First-principles data

| formula | space group | functional | remark | result |
|---|---|---|---|---|
| PtIrLa₂ | P3̄m1 | r2SCAN | - | La-5d N(EF) per eV per La atom 0.70; La-4f N(EF) per eV per La atom 0.066; Ir-5d N(EF) per eV per Ir atom 0.16; Pt-5d N(EF) per eV per Pt atom 0.10 |
| Ga₂RuMgSc₄ | R3̄m | r2SCAN | - | optical dielectric constant (real part, 633 nm) 5.4; imaginary permittivity ε″ at 633 nm 24 |
| AgNaGeBr₄ | Imma | r2SCAN+rVV10 | - | first-neighbor distance r(Ag–Br) 2.65 Å; first-neighbor distance r(Ge–Br) 2.78 Å; first-neighbor distance r(Na–Br) 2.87 Å |
| La₆SiTe₅ | C2/m | r2SCAN+rVV10 | - | DOS at the Fermi level (SOC included) 0.52 per eV per atom |
| ZnIr₂La₃ | Pnma | r2SCAN | - | g(EF) 0.80 per eV per atom |
| Ga₈PtY₂ | P4/mmm | r2SCAN | - | average Bader charge of Y 1.51 e; average Bader charge of Pt -1.44 e; average Bader charge of Ga -0.20 e |
| ZnMn₂Cr | P4/mmm | r2SCAN | - | magnetic moment 1.1 μB per atom |
| Tb₂O₂Te (terbium oxytelluride) | I4/mmm | r2SCAN shifted to the HSE06 gap | 4f levels left out | theoretical absorption threshold measured from the band-gap energy 1.19 eV; direct optical absorption onset E_onset at 10 μm⁻¹ 3.11 eV; coefficient of direct absorption for 589 nm light 0.00 per μm; theoretical maximum power conversion efficiency of a 0.5 μm thick solar cell from direct absorption 2.6 % |
| Ba₂H₃Br | P3̄m1 | r2SCAN | - | shear modulus 18.1 GPa; E-modulus 45.7 GPa; Poisson ratio (ν) 0.26; crystallographic density Dx 4.53 g/cm^3; incompressibility K 31.5 GPa; universal elastic anisotropy index 1.1 |
| IrSr₂P | P2₁/m | HSE06 | - | theoretical band gap including spin-orbit coupling 0.00 eV |
| La₆Sb₃Se₂S | C2/m | r2SCAN+rVV10 | - | C46 -11.1 GPa |
| Pt₄ZrHf₃ | Pm | r2SCAN | - | Hf-5d N(EF) per eV per Hf atom 0.74; Zr-4d N(EF) per eV per Zr atom 0.85; Pt-5d N(EF) per eV per Pt atom 0.11 |
| PaCrPdO₆ | P3̄1c | r2SCAN shifted to the HSE06 gap | - | theoretical absorption threshold measured from the band-gap energy 0.17 eV; direct optical absorption onset E_onset at 10 μm⁻¹ 2.64 eV; coefficient of direct absorption for 589 nm light 0.00 per μm; theoretical maximum power conversion efficiency of a 0.5 μm thick solar cell from direct absorption 13.2 % |
| C₈H₁₈N₄O₄ | P2₁/c | r2SCAN+rVV10 | - | 2p orbital population per N atom (occupied states) 2.6; centroid of the occupied N 2p PDOS (E_VBM = 0) -5.48 eV |
| Sn₅Rh₃Sr₂ | Ibam | r2SCAN | - | average QTAIM atomic volume of Sr 18.9 Å³; average QTAIM atomic volume of Rh 23.3 Å³; average QTAIM atomic volume of Sn 24.5 Å³ |
| RhRu₂Ta₃ | P4/mmm | r2SCAN | - | bulk modulus 260 GPa |